When o-MgB₁₂C₂ is calculated with r²SCAN+rVV10, the shear modulus is 227 GPa and the Young's modulus is 516 GPa.